When ordered CuTe0.75S0.25 (No. 121) is calculated with r²SCAN+rVV10, the elastic shear modulus is 10 GPa and the Young's modulus is 29 GPa.
When La5Au2Bi3Sb2 (No. 160) is calculated with r²SCAN+D4, the elastic shear modulus is 32 GPa and the Young's modulus is 81 GPa.
When CaFeO4 (I41/amd) is calculated with r²SCAN+U, the elastic shear modulus is 28 GPa and the Young's modulus is 74 GPa.
When Cd2Al2Te5 (No. 5) is calculated with r²SCAN+rVV10, the elastic shear modulus is 16 GPa and the Young's modulus is 41 GPa.
We ran DFT-r2SCAN on LiCuSi2B12 (Pc) and found that its elastic shear modulus is 135 GPa and its Young's modulus is 325 GPa.
When GaAlO3 (No. 11) is calculated with DFT-r2SCAN, the elastic shear modulus is 93 GPa and the Young's modulus is 239 GPa.
When Ni3Si2 (Cmcm) is calculated with DFT-r2SCAN, the elastic shear modulus is 80 GPa and the Young's modulus is 212 GPa. In experiments on Ni3Si2 (Cmc21), the Young's modulus is 166.77 GPa.
When RbK3PO3N (P213) is calculated with DFT-r2SCAN, the elastic shear modulus is 5 GPa and the Young's modulus is 14 GPa.
We ran DFT-r2SCAN on HfNb3Mn4Fe2Si2 (No. 8) and found that its elastic shear modulus is 113 GPa and its Young's modulus is 278 GPa.
We ran DFT-r2SCAN on Sc6HfNb5O24 (No. 2) and found that its elastic shear modulus is 65 GPa and its Young's modulus is 171 GPa.
When Sr4MgSiTe2Se (No. 129) is calculated with r²SCAN+rVV10, the elastic shear modulus is 27 GPa and the Young's modulus is 65 GPa.
We ran DFT-r2SCAN on Ti4ZnN2 (No. 63) and found that its elastic shear modulus is 124 GPa and its Young's modulus is 307 GPa.
We ran DFT-r2SCAN on Ta3SnB (No. 63) and found that its elastic shear modulus is 88 GPa and its Young's modulus is 223 GPa.
We ran r²SCAN+U on ZnNiGeO4 (No. 74) and found that its elastic shear modulus is 82 GPa and its Young's modulus is 216 GPa.
When WNiP2 (No. 194) is calculated with DFT-r2SCAN, the elastic shear modulus is 122 GPa and the Young's modulus is 306 GPa.
When MoFeP (No. 129) is calculated with DFT-r2SCAN, the elastic shear modulus is 131 GPa and the Young's modulus is 339 GPa.
We ran DFT-r2SCAN on CaRh3Te6 (P-31m) and found that its elastic shear modulus is 17 GPa and its Young's modulus is 46 GPa.
When Ba2Ag2O5 (P42/m) is calculated with DFT-r2SCAN, the elastic shear modulus is 29 GPa and the Young's modulus is 78 GPa.
When NaBC6 (P-6) is calculated with DFT-r2SCAN, the elastic shear modulus is 77 GPa and the Young's modulus is 186 GPa.
When Mg4Ag11Be (No. 63) is calculated with DFT-r2SCAN, the elastic shear modulus is 28 GPa and the Young's modulus is 77 GPa.
When NaSr6Ni8Ir2Zn3Si2 (No. 164) is calculated with r²SCAN+rVV10, the elastic shear modulus is 20 GPa and the Young's modulus is 51 GPa.
We ran DFT-r2SCAN on LiTa5Os4 (No. 12) and found that its elastic shear modulus is 116 GPa and its Young's modulus is 301 GPa.
When SrHg2In (No. 225) is calculated with r²SCAN+rVV10, the elastic shear modulus is 13 GPa and the Young's modulus is 35 GPa.
We ran r²SCAN+rVV10 on MgF2 (magnesium fluoride) (No. 62) and found that its elastic shear modulus is 33 GPa and its Young's modulus is 79 GPa. In the lab, MgF2 (P42/mnm) shows a Young's modulus of 114 GPa (polycrystal, hot-pressed). In the lab, MgF2 (rutile, P42/mnm) shows a shear modulus of 54.31 GPa (single crystal, 298 K, Hill average from single-crystal constants, ultrasonic pulse).
When hexagonal Y2Ni17 is calculated with DFT-r2SCAN, the elastic shear modulus is 85 GPa and the Young's modulus is 219 GPa.
When CdZnS2 (R32) is calculated with r²SCAN+rVV10, the elastic shear modulus is 14 GPa and the Young's modulus is 38 GPa.
When Ruddlesden-Popper Sr2ZrO4 (No. 139) is calculated with DFT-r2SCAN, the elastic shear modulus is 73 GPa and the Young's modulus is 184 GPa.
When VAs (P63/mmc) is calculated with DFT-PBEsol, the elastic shear modulus is 88 GPa and the Young's modulus is 222 GPa.
When Sr2La2Sc2O7S (No. 65) is calculated with DFT-r2SCAN, the elastic shear modulus is 58 GPa and the Young's modulus is 147 GPa.
When NiGe2 (nickel digermanide) (No. 64) is calculated with DFT-r2SCAN, the elastic shear modulus is 50 GPa and the Young's modulus is 133 GPa.
We ran DFT-r2SCAN on Cs2Sn2W3O12 (No. 198) and found that its elastic shear modulus is 7 GPa and its Young's modulus is 17 GPa.
We ran r²SCAN+rVV10 on Cs2K2MgIn2As4 (No. 12) and found that its elastic shear modulus is 10 GPa and its Young's modulus is 27 GPa.